Within r2SCAN meta-GGA, an In atom (bonded to 6 O; 3.78 Å from the defect) at interstitial H (charge -1; as H on metal; nearest metals In at 1.8 Å, In at 1.9 Å, In at 2.9 Å, In at 3.0 Å and Ga at 3.7 Å) in In-Ga-O in the amorphous phase (In:Ga at. ratio 2:1) (remark: such values missed their lab check, which had only other elements; a learned potential made the glass; usually not the lowest form at this charge) is found to have a ¹¹⁵In NQCC (C_Q) of -148 MHz and a η_Q of 0.66.

Al on Si's site next to Al on Si's site in Si2N2O [Cmc21] (in its lowest form at each charge) was studied in HSEsol (remark: not checked against measurements), where its relaxation volume (charge state +1, electron reservoir at the VBM) equals 10.5 Å3 and its relaxation volume ΔV_rel of the +1 charge state, Fermi energy at the conduction band edge equals 20.0 Å3.

The ligand transfer Cl* + HI → I* + HCl, which hands I to a top Cu atom (originally bonded to 3 Cl) on CuCl(110) surface (1.60 nm² surface cell) was studied in r2SCAN+rVV10 (remark: not checked against measurements; includes a rearrangement after desorption; the whole slab distorted, so it may not be the real surface), where its product desorption energy equals -0.16 eV.

Within r2SCAN+rVV10, the etch step (*O)3Si(NH2) + HF(g) + H2O(g) → (*O)2SiF(NH2) + *OH + H2O(g) (HF breaking the Si-O back bond, with H2O as the proton's relay) on α-cristobalite SiO2(101) with 4.9 NH2 per 100 Å² (1.63 nm² surface cell) (remark: the surface is metastable, as it has a lower form) is found to have a computed thin-slab bandgap (before the etch step, surface states included) of 5.43 eV and a computed E_LUMO − E_HOMO of the reacted thin slab (surface states counted, any gas product removed) of 5.33 eV.

Within r2SCAN meta-GGA, an O atom (of a hydroxyl; neighbours Ga at 1.94 Å (which has 5 O), Ga at 2.02 Å (5 O); H at 0.974 Å; 0.97 Å from the defect) at interstitial H (charge +1; as a hydroxyl; nearest metals Ga at 2.4 Å, Ga at 2.5 Å, Ga at 2.9 Å, In at 3.0 Å and Ga at 3.1 Å) in In-Ga-O in the amorphous phase (In:Ga at. ratio 1:5) (remark: such values missed their lab check; a learned potential made the glass; includes a lasting rearrangement of the glass) is found to have a ¹⁷O quadrupolar coupling constant C_Q of -5.86 MHz and a η_Q of 0.69.

Sodium in an interstitial position complexed with a gold substitutional in c-Si (net magnetization 0 μB (q = 0), 1 μB (q = -1), metastable geometry for q = 0) was studied in HSE06 hybrid DFT (remark: the spin is unsure; a lower electronic state was found; such energies were too low in their lab check), where its vertical emission energy for radiative capture of an electron by the defect in charge state 0 equals 0.30 eV, its vertical photoionization energy for electron emission from charge state -1 equals 0.61 eV, its vertical emission energy for radiative hole capture at charge state -1 equals 0.53 eV and its vertical photoionisation energy for hole release from charge state 0 equals 0.84 eV.

Within r2SCAN molecular dynamics, one impact of a neutral 25 eV Ar atom on adsorbate-free Mo(110) (incident perpendicular to a 0 K slab, targeted 0.1 Å from the uppermost Mo atom, undeflected path passing 0.10 Å from a top Mo atom and 1.47 Å from one 2.1 Å below the top, depths positive below and negative above the uppermost host atom) (remark: one trajectory, not a mean) is found to have a projectile depth d(t = 41.7 fs) of -1.82 angstrom, a projectile depth d(t = 53.7 fs) of -2.47 angstrom, a projectile depth d(t = 65.3 fs) of -3.10 angstrom and a projectile depth d(t = 76.8 fs) of -3.74 angstrom.

the gas-phase insertion pathway from SiCl(CH3)3 + GeH2 to CH3Si(CH3)2GeH2Cl was studied in ωB97X-D3(BJ), where its r(Si···Cl) in the product (cleaved bond) equals 3.60 angstrom, its Mayer bond order (MBO) of the cleaved Si–Cl bond in the product equals 0.03, its r_Si–Ge (new bond, product geometry) equals 2.37 angstrom, its Mayer bond order of the product's new silicon–germanium bond equals 0.90, its r_Ge–Cl (new bond, product geometry) equals 2.18 angstrom and its Mayer bond order of the product's new germanium–chlorine bond equals 0.95.

An O atom (bonded to 2 In and 1 Zn; 1.90 Å from the defect) at interstitial H (charge +1; as a hydroxyl; nearest metals Zn at 2.5 Å, Zn at 2.5 Å, In at 2.6 Å, In at 2.7 Å and In at 2.8 Å) in amorphous In-Ga-Zn oxide (In:Ga:Zn = 1:3:2) was studied in r2SCAN meta-GGA (remark: not checked against measurements; a learned potential made the glass; without the cell's charged background, about 0.2 eV higher per unit of positive charge; with the core hole its sign may differ), where its initial-state oxygen 1s core-electron binding energy minus its mean value in the film without defects equals 0.16 eV and its O 1s BE shift (initial state only, same atom, defective minus pristine) equals 0.39 eV.

Within r2SCAN on HSE06 geometries, the oxygen vacancy complexed with a substitutional tantalum impurity at the zirconium site in baddeleyite (ZrO2) (charge 0, spin 1/2, on the O site with 4 Zr at a mean 2.21 Å, about C1 symmetry, nucleus: Zr with 7 O at 2.04 to 2.27 Å, 3.58 Å from the atom with the most spin) (remark: hardly checked against measurements for such a metal; the isotropic part lacks core polarization; in a test radical the isotropic part was over 25% off the all-electron value) is found to have an axial hyperfine parameter b of ⁹¹Zr (defined by A∥ = a + 2b) of 0.43 MHz.

Within transition-state theory on r2SCAN+rVV10, the reaction Sn-O + NH3 → Sn-NH2 + H-O of one molecule with one Sn-O bond in amorphous SnO2 (at one 2.06 Å bond picked as typical, with the attacked Sn bonded to 5 O, and the leaving O to 3 Sn at angles of 119° and 131° to the bond) (remark: not checked against measurements; a learned potential made the glass; other bonds change too; the search is unsure in glasses with a metal; no tunnelling or back reaction) is found to have an intrinsic rate constant at 400 °C with the molecule in place at the bond (log10 of the value in s⁻¹) of 8.6, a log₁₀ of the pseudo-first-order rate constant per bond in s⁻¹, in equilibrium with gas at 1 bar and 400 °C of -15.9, an intrinsic rate constant at 900 °C with the molecule in place at the bond (log10 of the value in s⁻¹) of 10.6 and a log₁₀ of the pseudo-first-order rate constant per bond in s⁻¹, in equilibrium with gas at 1 bar and 900 °C of -7.3.

Sr on Hf's site in HfZrO4 [Pc] (net spin 1 μB at charge +1 and 0 μB at charge 0) was studied in r2SCAN meta-GGA (remark: the same atoms are lower as another defect; the host also self-traps holes; from an extrapolated curve; such barriers missed their lab check, and real ones can be far lower), where its E_b,p (classical, CC diagram, q = 0 before capture) equals 0.20 eV and its Marcus activation energy for hole capture by the defect in charge state 0 equals 0.23 eV.

Within DFT (PBEsol), S diffusion along the Σ5 (001) twist grain boundary in fcc Ir (remark: the same calculation in r2SCAN missed its lab check) is found to have a [310] diffusion activation energy, migration plus any defect formation of 2.50 eV and a [-130] diffusion activation energy, migration plus any defect formation of 2.49 eV.

Pt randomly substituted for Al in PtAl2 [Fm-3m] (5.8 defects per 100 lattice sites, i.e. 9% of the Al sublattice) was studied in DFT (PBEsol), where its g(E_F), electronic density of states per atom at the Fermi level equals 0.42 states/(eV atom).

Within RPBE ΔSCF on r2SCAN+rVV10 geometries, a surface W atom (bonded to 10 W, and to I of the adsorbate; level with the adsorbate-free surface's top heavy atom; one of 6 alike) beside reacted TiI4 (split into I3Ti (on W) and I (on W)) on bare W(110) (coverage 0.88 per nm²) (remark: its lab check passed, but had no case like this; other products may be lower) is found to have a BE(W 4f7/2) relative to the Fermi edge with single-line experimental calibration of 31.17 eV and a W 4f7/2 BE shift from the substrate signal of -0.23 eV.

tetragonal P42/nmc ZrO2 with Ge and Ce substituting 6.25% and 6.25% of the cations, respectively (fully relaxed, single Zr28Ge2Ce2O64 SQS) was studied in DFT (PBEsol) (remark: not checked against measurements), where its minimum pseudocubic lattice parameter equals 5.091 angstrom, its intermediate-length cell edge in the pseudocubic setting equals 5.120 angstrom and its longest edge of the pseudocubic cell equals 5.121 angstrom.

Within rev-vdW-DF2//r2SCAN+rVV10, the etch step (*Ge)2(*GeH)GeF + HF(g) + NH3(g) → (*Ge)2GeF2 + *GeH2 + NH3(g) (HF breaking the Ge-Ge dimer bond, with NH3 as the proton's relay) on Ge(100)-(2×1), with one H on each dimer atom (1.28 nm² cell) (remark: r2SCAN+rVV10 missed its lab check on barriers) is found to have a reaction barrier measured from the adsorbed initial state of 0.79 eV and an overall activation barrier including desorption (largest uphill energy difference from any state to a later one) of 0.79 eV.

6-atom Bi cluster on the Al(111) surface (most stable structure located, not reacted with the substrate) was studied in r2SCAN+rVV10 (remark: this method missed its lab check), where its energy gain per atom on clustering of isolated adatoms (positive if clustering is favorable) equals -0.11 eV, its dissociation energy for loss of one atom as an isolated adatom equals -0.13 eV, its cohesive energy per atom of the adsorbed cluster, including its bonding to the surface, vs. free atoms (positive = bound) equals 2.74 eV, its fragmentation energy, N → 4 + 2 atoms, both fragments adsorbed equals 0.00 eV and its fragmentation energy, N → 3 + 3 atoms, both fragments adsorbed equals 0.02 eV.

strontium interstitial in amorphous AlN (Fermi energy at midgap) was studied in DD-PBE0 on r2SCAN geometries (remark: not checked against measurements; a learned potential made the glass), where its lowest-energy charge state equals 2 e.

gaseous W(CO)4(PMe3)⁺ (doublet, cation of: tetracarbonyl(trimethylphosphine)tungsten) was studied in ωB97X-D3(BJ), where its largest C–W–P bond angle equals 171 °.

One impact of a neutral 50 eV Ar atom on (0001) surface of β-Si3N4 bearing 6.0 OH and 6.0 NH per nm² (incident along the normal, aimed at a point 0.1 Å from the highest Si atom, on a line that passes 0.96 Å from O 1.2 Å above the top and 1.84 Å from H 1.1 Å above the top, slab at 0 K, at the moment of the greatest force on the projectile) was studied in RPBE on r2SCAN geometries (remark: not checked against measurements; one trajectory, not a mean), where its potential energy change ΔE_pot from the resting slab and far-off projectile equals 22.36 eV.

Within ωB97M-V//ωB97X-D3(BJ), the product-side complex in the gas-phase protolytic ligand exchange Hf(CH3O)4 + HI → Hf(CH3O)3I + CH3OH (multiplicity: singlet) (remark: not checked against measurements) is found to have a ΔH(298 K) relative to separated reactants of -88.4 kJ/mol.

Within r2SCAN ΔSCF, an O atom (neighbours Zn at 1.93 Å (which has 4 O), Zn at 2.02 Å (4 O), In at 2.18 Å (6 O), In at 2.29 Å (4 O); 3.2 Å from the defect) at an O vacancy holding one H (charge -1; as H on metal; the missing O was bonded to 2 In and 2 Zn; nearest metals Zn at 1.9 Å, In at 2.1 Å, In at 2.3 Å, Zn at 2.7 Å and Zn at 3.2 Å) in In-Zn-O in the amorphous phase (In:Zn at. ratio 1:2) (remark: not checked against measurements; a learned potential made the glass; it may ionize in a larger cell; metals trap two of the electrons, and in HSE06 such forms are almost never as stable as charge +1; without the cell's charged background, about 0.2 eV higher per unit of positive charge) is found to have an oxygen 1s core-level binding energy minus its mean value in the film without defects of -0.54 eV.

Within r2SCAN+rVV10, one He atom in amorphous TiSi2O6 (at one cell's bottleneck, in a ring of 3 Ti, 3 Si and 6 O atoms, centred 2.26 Å from the nearest atom of the undisturbed glass, closest contact He to O 2.40 Å) (remark: not checked against measurements; a learned potential made the glass) is found to have an activation energy for permeation, from the gas phase to the top of the easiest path through the glass of 0.25 eV and a change in the permeation barrier due to zero-point motion of 0.05 eV.

CuI + H2O2 → Cu(OOH) + HI (gas-phase protonolysis) was studied in r2SCAN-D4//ωB97X-D3(BJ) (remark: the same calculation in ωB97M-V missed its lab check on transition metals' reaction enthalpies), where its H(products) − H(reactants) at 298 K equals 138.6 kJ/mol.

Within ωB97X-D3(BJ), gas-phase Al(N(CH3)2)3 + HBr → Al(N(CH3)2)2Br + HN(CH3)2 is found to have a length of the newly formed Al–Br bond in the first product of 2.26 angstrom, a Mayer bond order (MBO) of the newly formed Al–Br bond in the first product of 1.12, a net atomic charge of Al in the first product by Hirshfeld partitioning of 0.54 e, a length of the newly formed H–N bond in the second product of 1.01 angstrom and a Mayer's bond order for the new hydrogen-nitrogen bond in the second-listed product of 0.98.

Within r2SCAN on r2SCAN+rVV10 geometries, a C atom (in CHO2; bonded to H and 2 O) of the adsorbed product of the step OH* + HCOOH → O2CH* + H2O on hydroxylated (111) surface of bixbyite-type In2O3 with a bridging OH coverage of 3.4 nm⁻² (areal coverage of 0.56 per square nanometer) (remark: the product may have lower forms) is found to have a Bader charge on C in the ground state of 1.68 e.

Within HISS, a Si dangling bond (backed by two Si and one O) with added S near the interface of SiO2 on Si0.75Ge0.25(001) strained to Si (z = 0.8 Å into Si0.75Ge0.25, with z = 0 at interface 2) (remark: one site in one model; the site was built around H, so may be tight; a lower structure may be missing; the passivant also bonds to other atoms; not checked against measurements) is found to have a passivation reaction energy (negative if exothermic) exchanging atoms with orthorhombic S8 (Fermi level at mid-gap of Si0.75Ge0.25) of -0.16 eV and a passivation reaction energy (negative if exothermic) from H2S, releasing H2 (Fermi level at mid-gap of Si0.75Ge0.25) of 0.33 eV.

CF2 on NH2/H-terminated AlN(10-10), one NH2 per top Al and one H per top N (coverage 1.08 per nm², reacted: CHF2 (with H from the surface, on N)) was studied in rev-vdW-DF2//r2SCAN+rVV10 (remark: not checked against measurements; other products may be lower), where its ΔE_ads, reactive, from the gas phase (exothermic < 0) equals -2.92 eV.

Ta on Mo's site next to interstitial H in 2H-MoS2 [P63/mmc] (2H polytype, at the measured lattice, charge 0, C2v symmetry, local vibrational mode: the 2nd highest of 4) was studied in r2SCAN meta-GGA, where its mode kinetic energy fraction on the defect H equals 0.99 and its vibration angle of the defect's H atom with respect to the c-axis equals 90 °.

O adatom on Si-terminated NiSi2(111) at an Si precoverage of 15.6 nm⁻² (surface cell area 1.15 nm²) was studied in rev-vdW-DF2, where its Bader charge on the adsorbate (net) equals -1.63 e, its adsorption-induced work function change equals -0.01 eV and its maximum harmonic vibrational wavenumber of the adsorbate equals 761 1/cm.

Within r2SCAN+rVV10, the reaction OH* + H* → H2O(g) (recombinative desorption) at an adatom and the nearest rest atom (N-H and Ga-OH) on otherwise H-covered GaN(0001)-(2×2) N-adatom surface (1.05 nm² surface cell) (remark: this method missed its lab check on barriers; the saddle may be that of another motion) is found to have a forward activation energy of 2.60 eV.